{"formula": "Fe4Al", "sg": "I4/m", "xc": "r2SCAN", "net magnetic moment [μB per atom]": 2.03}
{"formula": "Ba₃CrHf₂O₉", "sg": "No. 12", "xc": "r²SCAN+U", "net magnetic moment [μB per atom]": 0.00}
{"formula": "RbTlPuSe3", "sg": "P21/m", "xc": "r²SCAN+rVV10", "net magnetic moment [μB per atom]": 0.00}
{"formula": "Tl₃PbCu₂F₉", "sg": "No. 5", "xc": "r²SCAN+U", "net magnetic moment [μB per atom]": 0.00}
{"formula": "Co₂CrGa", "sg": "No. 123", "experiment": "Co2CrGa (Fm-3m): saturation moment per atom 0.752 μB (at 4.2 or 5 K)", "xc": "r2SCAN", "net magnetic moment [μB per atom]": 0.85}
{"formula": "Ca₂Co₇P₄", "sg": "No. 31", "xc": "r2SCAN", "net magnetic moment [μB per atom]": 0.00}
{"formula": "Ba₂YWO₆", "sg": "No. 12", "xc": "r²SCAN+U", "net magnetic moment [μB per atom]": 0.00}
{"formula": "Y2Sc3Ir2", "sg": "C2/m", "xc": "r2SCAN", "net magnetic moment [μB per atom]": 0.00}
{"formula": "PuPd₆Au", "sg": "No. 123", "xc": "r2SCAN", "net magnetic moment [μB per atom]": 0.00}
{"formula": "EuIrSiN", "sg": "No. 129", "xc": "r2SCAN", "net magnetic moment [μB per atom]": 0.00}
{"formula": "Ag3P2S8", "sg": "P-3m1", "xc": "r²SCAN+rVV10", "net magnetic moment [μB per atom]": 0.22}
{"formula": "Ni₂FeTe₂", "sg": "No. 11", "xc": "r2SCAN", "net magnetic moment [μB per atom]": 0.60}
{"formula": "ScMn₂B₆", "sg": "No. 71", "xc": "r2SCAN", "net magnetic moment [μB per atom]": 0.00}
{"formula": "Rb₃Sr₂UO₆", "sg": "No. 12", "xc": "r²SCAN+U", "net magnetic moment [μB per atom]": 0.08}
{"formula": "Sc₅Fe₂Cu", "sg": "No. 140", "xc": "r2SCAN", "net magnetic moment [μB per atom]": 0.18}
{"formula": "Rb₃Li₂PuBr₉", "sg": "No. 164", "xc": "r²SCAN+rVV10", "net magnetic moment [μB per atom]": 0.00}